Computed values

| crystal | symmetry | theory | result |
|---|---|---|---|
| hexagonal Ho5In3 | P63/mcm | r2SCAN meta-GGA | mean Bader charge (Ho) 1.19 e; mean Bader charge (In) -1.99 e |
| monoclinic B2CoCu2O6 | P21/c | r2SCAN+U shifted to the HSE06 gap | refractive index at long wavelengths 1.91; electronic permittivity 3.64; refractive index at 589 nm 1.98; birefringence at long wavelengths 0.265; birefringence at 589 nm 0.330; Abbe number 15 |
| HfFeCoSn | F-43m | r2SCAN meta-GGA | plasma frequency 3.49 eV; rms Fermi velocity 4.78 ×10⁵ m/s; resistivity times mean free path 20.3 ×10⁻¹⁶ Ω m² |
| rhombohedral S6Tb3Y | R-3 | r2SCAN+rVV10 | nearest neighbours (Y–S) 2.67 Å; nearest neighbours (Tb–S) 2.71 Å |
| tetragonal B4N3Ni4Y3 | I4/mmm | r2SCAN meta-GGA | energy of formation -1.06 eV/atom |
| Rb6OBr4 | R-3c | r2SCAN+rVV10 | mean electron mass 0.40 m_e |
| hexagonal Ca2PtSi3 | P6/mmm | r2SCAN meta-GGA | states at the Fermi level 0.25 per eV per atom |
| cubic Na10Si12Sr | I-43m | r2SCAN meta-GGA | distance to the next valence band 0.00 eV |
| rhombohedral CdCs2O6Se2 | R-3m | r2SCAN shifted to the HSE06 gap | onset of direct absorption at 1 per μm 5.76 eV; theoretical onset above band gap 0.44 eV; onset of direct absorption at 10 per μm 5.85 eV; direct absorption at 589 nm 0.00 per μm; efficiency of an ideal solar cell 0.5 μm thick by direct absorption 0.0 % |
| monoclinic Cr3F14Na5 | P21/c | r2SCAN+U shifted to the HSE06 gap | refractive index at 589 nm (along a) 1.46; refractive index at 589 nm (along b) 1.46; refractive index at 589 nm (perpendicular to the ab plane) 1.47 |
| monoclinic Ba12PPt5 | C2/m | r2SCAN+rVV10 | states at the Fermi level per eV per atom of its element (Ba 5d) 0.61; states at the Fermi level per eV per atom of its element (Pt 5d) 0.038; states at the Fermi level per eV per atom of its element (P 3p) 0.58 |
| LuNbO4 | C2/m | HSE06 hybrid DFT | theoretical band gap 4.90 eV |
| C14H14N4O3S | P21 | r2SCAN+rVV10 | volume 9.3 Å³/atom |
| cubic O6Ra2SrTe | Fm-3m | r2SCAN shifted to the HSE06 gap | refractive index at long wavelengths 1.89; electronic permittivity 3.56; refractive index at 589 nm 1.91; Abbe number 49; onset of direct absorption at 1 per μm 5.61 eV; theoretical onset above band gap 0.64 eV |
| Sc6OsO12 | R-3 | r2SCAN meta-GGA | mean electron mass 3.20 m_e |
| tetragonal Cu3MnPt4 | I4/mmm | r2SCAN meta-GGA | states at the Fermi level per eV per atom of its element (Mn 3d) 0.22; states at the Fermi level per eV per atom of its element (Pt 5d) 0.38; states at the Fermi level per eV per atom of its element (Cu 3d) 0.21 |